Simulation summary

formula & symmetry & system & method & result \\
\hline
Al1 In1 Sc1 Ti1 & No. 139 & - & DFT-HSE06 & enthalpy of formation -0.5 eV per atom \\
hafnium triselenide (HfSe$_3$) & No. 11 & -1.5% uniaxial strain along [010] & rVV10 & atomic volume 24 Å3/atom \\